First-principles data

When YAgSe2 (P-421m, no. 113) is calculated with r²SCAN, the highest LO frequency of the IR-active modes is 227 cm-1. When n-type carriers in Si (Ia-3, no. 206) is calculated with HSE06 + spin-orbit coupling, the Seebeck coefficient (1e+18 cm⁻³ doping, 600 K) is 4 uV/K, the Seebeck coefficient (1e+19 cm⁻³ doping, 600 K) is -18 uV/K, the Seebeck coefficient (1e+20 cm⁻³ doping, 600 K) is -80 uV/K and the Seebeck coefficient (1e+21 cm⁻³ doping, 600 K) is -113 uV/K. When electrons in CuCoSnS4 (Imma) is calculated with r2SCAN + spin-orbit coupling (remark: The undoped crystal's own electrons and holes change the coefficient by 10 μV/K or more up to 10¹⁹ per cm³ at 600 K and up to 10²⁰ at 900 K, and the second set's often at heavier doping and lower temperature too. Those values hang on the gap, and on giving electrons and holes the same relaxation time. r2SCAN usually makes a gap too narrow), the largest ratio of power factor to scattering time at 300 K is 17 ×10¹⁰ W/(m K² s), the largest ratio of power factor to scattering time at 600 K is 46 ×10¹⁰ W/(m K² s) and the largest ratio of power factor to scattering time at 900 K is 70 ×10¹⁰ W/(m K² s). We ran r²SCAN on Ca2NbN3 (C2/c, no. 15) and found that its E_above_hull is 17 meV per atom, its cohesive energy per atom is 5.56 eV/atom and its crystal density is 3.87 g/cm^3.